Simulation summary

According to PBEsol, InAl5N4As2 (Cm) has a D_calc of 4.312 g cm⁻³, a mean distance to the closest neighbouring atom of 2.026 angstrom, an a of 12.77 angstrom, a b-axis lattice constant of 3.452 angstrom, a c of 8.207 angstrom and a β (conventional cell) of 104.0 degrees.
According to PBE, RuTiSr3O7 (I4mm) has a D_calc of 5.469 g cm⁻³, a mean distance to the closest neighbouring atom of 2.126 angstrom, an a of 3.919 angstrom, a c of 20.71 angstrom and an average nearest-neighbor distance at the 6-coordinate Ti site of 1.967 angstrom.
According to PBEsol, TaK2SbO6 (Fm-3m) has a D_calc of 6.281 g cm⁻³, a mean distance to the closest neighbouring atom of 2.152 angstrom, an a of 7.960 angstrom and an average nearest-neighbor distance at the 6-coordinate Sb site of 1.995 angstrom.
At the PBE level, GaIn2As3 (P3m1) shows a D_calc of 5.237 g cm⁻³, a mean distance to the closest neighbouring atom of 2.584 angstrom, an a of 4.276 angstrom, a c of 20.99 angstrom and an average nearest-neighbor distance at the 4-coordinate As site of 2.621 angstrom.